Crystal & Symmetry & Case & Functional & Remark & Result \\
\hline
CoPt2Cu2 & R-3m & - & PBEsol+DMFT & - & largest local d moment surviving at long times in the paramagnet 1.629 μ_B; maximum short-time (τ = 0) d-shell moment 1.877 μ_B \\
ZrSn3S4Se4 & C2/m & Cl-for-S substitution (next to 3 Sn), substitution level 1/8 & DFT (LDA) & doubtful: it includes the strain energy of another functional's geometry & substitutional energy -1.0 eV \\